gas-phase electron-impact dissociative ionization e + CF₃CF=CHF → F⁺ + CF₃CFCH + 2e, parent molecule: (Z)-1,2,3,3,3-pentafluoropropene
functional: ωB97M-V//ωB97X-D3(BJ)
thermochemical onset at 0 K: 22.70 eV

gas-phase ion-pair formation e⁻ + TeMe(SMe) → TeMe⁺ + SMe⁻ + e⁻
functional: r2SCAN-D4//ωB97X-D3(BJ)
remark: not checked against measurements
thermochemical onset at 0 K: 8.70 eV

gas-phase dissociative electron attachment e⁻ + HfF3(NMe2) → HfF3⁻ + NMe2
functional: ωB97M-V//ωB97X-D3(BJ)
remark: not checked against measurements
thermochemical onset at 0 K: 2.88 eV

ion-pair dissociation of gaseous LaH into La⁺ and H⁻ by electron impact
functional: B2GP-PLYP-D3(BJ)//ωB97X-D3(BJ)
remark: not checked against measurements; an atom's spin-orbit lowering may be too small
thermochemical onset at 0 K: 7.68 eV

the gas-phase dissociative ionization e⁻ + Bi(SH)3 → Bi(SH)2 + SH⁺ + 2 e⁻
functional: r2SCAN-D4//ωB97X-D3(BJ)
remark: not checked against measurements
thermochemical onset at 0 K: 12.65 eV

gas-phase dissociative ionization e⁻ + Hf(OMe)4(NCMe) → Hf(OMe)3(NCMe) + OCH3⁺ (rearranged) + 2 e⁻, NCMe: acetonitrile
functional: B2GP-PLYP-D3(BJ)//ωB97X-D3(BJ)
remark: not checked against measurements
thermochemical onset at 0 K: 11.56 eV

WF₂Cl₂ + Cl⁻ channel of DEA to gaseous WF₂Cl₃
functional: r2SCAN-D4//ωB97X-D3(BJ)
remark: not checked against measurements
thermochemical onset at 0 K: 0.04 eV

NbF⁻ formation by electron attachment to gas-phase NbFCl with loss of a neutral chlorine atom
functional: r2SCAN-D4//ωB97X-D3(BJ)
remark: not checked against measurements; a ground state's spin is unsure
thermochemical onset at 0 K: 4.40 eV

the gas-phase dissociative electron attachment e⁻ + Sc(MeCp) → Sc + MeCp⁻
functional: CCSD(T)//ωB97X-D3(BJ)
remark: not checked against measurements
thermochemical onset at 0 K: 1.88 eV

the gas-phase ion-pair formation e⁻ + CF3CH2 → CF3⁺ + CH2⁻ + e⁻, parent molecule: 2,2,2-trifluoroethyl radical
functional: B2GP-PLYP-D3(BJ)//ωB97X-D3(BJ)
remark: not checked against measurements
thermochemical onset at 0 K: 13.03 eV

the gas-phase dissociative ionization e⁻ + RuCl4 → RuCl3 + Cl⁺ + 2 e⁻
functional: PBE0-D3(BJ)//ωB97X-D3(BJ)
remark: not checked against measurements; a ground state's spin is unsure
thermochemical onset at 0 K: 15.41 eV

gas-phase electron-impact dissociative ionization CH₃CHFCH₃ + e⁻ → CH₃CHFCH₂⁺ (rearranged) + H + 2e⁻, parent molecule: 2-fluoropropane
functional: CCSD(T)//ωB97X-D3(BJ)
thermochemical onset at 0 K: 11.30 eV

gas-phase dissociative electron attachment e⁻ + MeOH → CH3⁻ + OH, parent molecule: methanol
functional: r2SCAN-D4//ωB97X-D3(BJ)
remark: not checked against measurements
thermochemical onset at 0 K: 3.74 eV

gas-phase dissociative ionization e⁻ + AlCl3(NMe3) → AlCl2(NMe3) + Cl⁺ + 2 e⁻
functional: PBE0-D3(BJ)//ωB97X-D3(BJ)
remark: not checked against measurements
thermochemical onset at 0 K: 18.24 eV

the gas-phase dissociative electron attachment e⁻ + tBuSH → tBu + SH⁻, parent molecule: tert-butanethiol
functional: B2GP-PLYP-D3(BJ)//ωB97X-D3(BJ)
remark: not checked against measurements
thermochemical onset at 0 K: 0.78 eV

gas-phase dissociative ionization e⁻ + LaHEt2 → LaEt2 + H⁺ + 2 e⁻
functional: CCSD(T)//ωB97X-D3(BJ)
remark: not checked against measurements
thermochemical onset at 0 K: 16.57 eV

gas-phase dissociative electron attachment e⁻ + BMe2(SMe) → BMe2⁻ + SMe
functional: B2GP-PLYP-D3(BJ)//ωB97X-D3(BJ)
remark: not checked against measurements
thermochemical onset at 0 K: 4.53 eV

dissociative ionization of gaseous C₂F₅I into CF₂ICF₂ + F⁺ + 2 e⁻ by electron impact, parent molecule: pentafluoroiodoethane
functional: PBE0-D3(BJ)//ωB97X-D3(BJ)
thermochemical onset at 0 K: 22.47 eV

gas-phase ion-pair formation e⁻ + SnMe2(NH2) → SnMe(NH2)⁺ + CH3⁻ + e⁻
functional: r2SCAN-D4//ωB97X-D3(BJ)
remark: not checked against measurements
thermochemical onset at 0 K: 9.19 eV

gas-phase dissociative electron attachment e⁻ + TiCp(OMe) → Ti(OMe)⁻ + Cp
functional: r2SCAN-D4//ωB97X-D3(BJ)
remark: not checked against measurements
thermochemical onset at 0 K: 3.90 eV

gas-phase ion-pair formation e⁻ + MoCl(PMe3)2 → MoCl(PMe3)⁻ + PMe3⁺ + e⁻
functional: B2GP-PLYP-D3(BJ)//ωB97X-D3(BJ)
remark: not checked against measurements; spin-contaminated; an electronic state is unsure
thermochemical onset at 0 K: 8.71 eV

gas-phase dissociative ionization e⁻ + CH2=NH → CH2 + NH⁺ + 2 e⁻, parent molecule: methanimine
functional: CCSD(T)//ωB97X-D3(BJ)
remark: a ground state's spin is unsure; spin-contaminated
thermochemical onset at 0 K: 20.16 eV

the gas-phase dissociative electron attachment e⁻ + InHEt2 → InHEt⁻ + C2H5
functional: r2SCAN-D4//ωB97X-D3(BJ)
remark: not checked against measurements
thermochemical onset at 0 K: 0.93 eV

the gas-phase dissociative electron attachment e⁻ + In(C5Me5)Me2 → InMe2⁻ + C5Me5
functional: ωB97M-V//ωB97X-D3(BJ)
remark: not checked against measurements
thermochemical onset at 0 K: 1.07 eV

the gas-phase dissociative electron attachment e⁻ + FeBr(CO)2 → FeBr(CO)⁻ + CO
functional: r2SCAN-D4//ωB97X-D3(BJ)
remark: not checked against measurements; a ground state's spin is unsure
thermochemical onset at 0 K: -0.42 eV

the gas-phase ion-pair formation e⁻ + IrMe(CO)4 → IrMe(CO)3⁻ + CO⁺ + e⁻
functional: B2GP-PLYP-D3(BJ)//ωB97X-D3(BJ)
remark: not checked against measurements
thermochemical onset at 0 K: 13.77 eV

gas-phase EI fragmentation C₂HCl₃ + e⁻ → [CCl₂CCl]⁺ + H + 2e⁻, parent molecule: trichloroethylene
functional: CCSD(T)//ωB97X-D3(BJ)
thermochemical onset at 0 K: 13.55 eV

the gas-phase dissociative electron attachment e⁻ + ZrCpF → ZrCp + F⁻
functional: r2SCAN-D4//ωB97X-D3(BJ)
remark: not checked against measurements; a ground state's spin is unsure
thermochemical onset at 0 K: 3.58 eV

the gas-phase dissociative ionization e⁻ + H2NO → HNO⁺ + H + 2 e⁻
functional: CCSD(T)//ωB97X-D3(BJ)
remark: not checked against measurements
thermochemical onset at 0 K: 12.75 eV

dissociative ionization of gaseous RuClBr into RuBr + Cl⁺ + 2 e⁻ by electron impact
functional: PBE0-D3(BJ)//ωB97X-D3(BJ)
remark: not checked against measurements
thermochemical onset at 0 K: 16.89 eV

gas-phase dissociative electron attachment e⁻ + ReO2(NMe2) → ReO(NMe2)⁻ + O
functional: CCSD(T)//ωB97X-D3(BJ)
remark: not checked against measurements; some of this molecule's thresholds have a large triples correction
thermochemical onset at 0 K: 6.03 eV

gas-phase dissociative electron attachment e⁻ + ZnMeI → ZnI⁻ + CH3
functional: PBE0-D3(BJ)//ωB97X-D3(BJ)
remark: not checked against measurements
thermochemical onset at 0 K: 0.72 eV